First-principles data

Pb4SnSe2Te3 in Imm2, +3% biaxial strain in the (010) plane | PET-OMat-S (machine-learned potential) | volume per atom 34.6 Å3/atom
ordered In$_{0.5}$Ga$_{0.5}$S$_{0.5}$Te$_{0.5}$ in Ima2, at 3 GPa | r2SCAN | volume per atom 25.2 Å3/atom
InLi$_2$NaF$_6$ in R3 | r2SCAN | volume per atom 11.4 Å3/atom
GeSi2C2Sn in I-4m2 | HSE06 | volume per atom 15.4 Å3/atom